Within r2SCAN+rVV10, CuPtS₄ (C2/c, No. 15) is found to have a volume of 22 Å3/atom.
Within DFT-r2SCAN, V₂Co₂Zn (P4/mbm, No. 127) is found to have a volume of 12 Å3/atom.
Within DFT-r2SCAN, strontium monosilicide (Cmcm, No. 63) is found to have a volume of 28 Å3/atom.
Within DFT-r2SCAN, Rb₂MnFeH₆ (P3̄m1, No. 164) is found to have a volume of 15 Å3/atom.
Li₄Gd₃Si₄ (Immm, No. 71) was studied in DFT-r2SCAN, where its volume equals 19 Å3/atom.
Rb₃TlPu₂O₉ (P3̄m1, No. 164) was studied in DFT-r2SCAN, where its volume equals 17 Å3/atom.
LaScCu₃ (Cmcm, No. 63) was studied in DFT-r2SCAN, where its volume equals 19 Å3/atom.
HgZnO2 (Pna21) was studied in DFT-r2SCAN, where its volume equals 16 Å3/atom.
BaSr14Mg (Amm2) was studied in DFT-r2SCAN, where its volume equals 55 Å3/atom.
Within DFT-r2SCAN, La₃Al₂Ge₄ (C2/m, No. 12) is found to have a volume of 23 Å3/atom.
Sr₂InGa (P2₁/m, No. 11) was studied in DFT-r2SCAN, where its volume equals 33 Å3/atom.
Within r2SCAN+rVV10, C₁₆H₁₄CdN₆ (P2₁/c, No. 14) is found to have a volume of 10 Å3/atom.